Computed values

1. Mo (I4/mmm): DFT-PBE DOS near E<sub>F</sub> (about ±0.4 eV) 0.931 states/eV per atom, Γ-point frequency of the computational cell's topmost phonon branch 271.0 cm^-1
2. Ga<sub>2</sub>IN (P3m1): DFT-r2SCAN DOS near E<sub>F</sub> (about ±0.4 eV) 0.279 states/eV per atom
3. BrCl<sub>2</sub>Sb<sub>3</sub>Zn<sub>6</sub> (P31m): rVV10 DOS near E<sub>F</sub> (about ±0.4 eV) 0.176 states/eV per atom
4. La3Ta2N3O4 (I-4m2): DFT-PBE DOS near E<sub>F</sub> (about ±0.4 eV) 0.266 states/eV per atom
5. CCl<sub>12</sub>Ga<sub>7</sub> (R-3), P = 2 GPa: DFT (LDA) DOS near E<sub>F</sub> (about ±0.4 eV) 0.156 states/eV per atom
6. NbRu<sub>3</sub>TaTi (Pmm2): DFT-PBE DOS near E<sub>F</sub> (about ±0.4 eV) 0.790 states/eV per atom
7. cubic GaMo<sub>4</sub>Se<sub>8</sub>, +1.6% equibiaxial strain in (001), other strain components zero: DFT-PBE (remark: doubtful) DOS near E<sub>F</sub> (about ±0.4 eV) 0.371 states/eV per atom
8. HfO<sub>8</sub>TiV<sub>2</sub> (Imm2), +1.6% equibiaxial strain in (001), other strain components zero: DFT-PBE DOS near E<sub>F</sub> (about ±0.4 eV) 0.325 states/eV per atom, spin polarisation of the electronic states near the Fermi level 95.95 %, maximum local spin moment 1.168 μB